DFT results

Task: estimate the SevenNet-l3i5 (machine-learned potential) result for tetragonal InLiSe in #123.
Answer: elastic stiffness constant C11 36.19 GPa, elastic stiffness constant C12 15.96 GPa, elastic stiffness constant C13 14.73 GPa, elastic stiffness constant C33 86.45 GPa and elastic stiffness constant C44 -0.19 GPa

Q: What does PBEsol give for cubic LiPt2Ge in #225 (remark: doubtful: the cell is unstable against strain in DFT)?
A: The elastic stiffness constant C11 is 106.0 GPa, the elastic stiffness constant C12 is 206.8 GPa and the elastic stiffness constant C44 is 79.83 GPa.